DFT results

Crystal; Space group; System; Method; CBM depth below vacuum [eV]
(100)-oriented Sn5SSe4 surface; I4/mmm; 4.2 Å thin film; r2SCAN meta-GGA; 3.60
(110)-oriented ZnCdTe2 surface; Pmc21; 7.7 Å thin film; SOGGA; 3.59
Al5As2Sb3; Cm; (010) surface, 6.3 Å film; rev-vdW-DF2; 5.07
(100)-oriented CsHO surface; Pnma; 11.0 Å thin film; HSE06 hybrid DFT; 0.62
(11-20)-oriented Nd2O2S surface; P-3m1; 3.9 Å thin film; PBEsol+SOC; 3.23
(100)-oriented Zr2SrBaO6 surface; I-42m; 8.7 Å thin film; DFT (PBEsol); 2.23
AlInSrTe4; -; (100)-cut slab, approximately 12 Å thick, indexed in the ordered unit cell, with Se on the outermost Te sites; HSE06 hybrid DFT; 4.01
Al3AsSb2; P63mc; (10-10) surface, 11.0 Å film; HSEsol; 3.94
ZrLu2O5; -; (001)-cut slab, approximately 11 Å thick, indexed in the ordered unit cell, with La on the outermost Lu sites; HSE06 hybrid DFT; 0.79
CaTa2O6; C2/m; (010) surface, 3.8 Å film; HSE06 hybrid DFT; 3.25
(110)-oriented CaRb2Br4 surface; C2/m; 8.2 Å thin film; HISS; 1.88
(100)-oriented GaIn5As2Sb4 surface; C2; 6.7 Å thin film; r2SCAN meta-GGA; 4.44